DFT results

* AlB2-type niobium diboride [P6/mmm], ε_biax = +2.4% in the (0001) plane: vdW-DF-cx mean density of states in a window of roughly ±0.2 eV centred on EF 0.310 states/eV per atom, mean magnitude of the group velocity on the Fermi surface 8.431 10⁵ m/s
* zirconium nickel silicide ZrNiSi₂ [Pmn2₁]: DFT (LDA) (remark: doubtful: it includes the strain energy of another functional's geometry) formation energy -0.67 eV per atom